Computed values

K2CdBr4 in C2/m, No. 12 by LDA (remark: doubtful: it relaxed to a cell whose proportions differ from the given one's by over 8%) → bulk modulus B_0 25 GPa
Sc3Pd2Ni in P4/mmm, No. 123 by PBEsol → bulk modulus B_0 122 GPa
CsMg4P3 in P4/mmm, No. 123 by PET-OMat-S (machine-learned potential) → bulk modulus B_0 30 GPa
K2AuLiS2 in C2/m by PBEsol → bulk modulus B_0 17 GPa
Sc3BPb in Pm-3m, No. 221 by PBEsol → bulk modulus B_0 85 GPa
Zr2Ti3Ir in R-3m, No. 166 by PBEsol → bulk modulus B_0 147 GPa
HfZr2NiRu2 in I4mm, No. 107 by PBEsol → bulk modulus B_0 186 GPa
Sc2NiIn in P4/mmm, No. 123 by MACE-MPA-0 (machine-learned potential) → bulk modulus B_0 80 GPa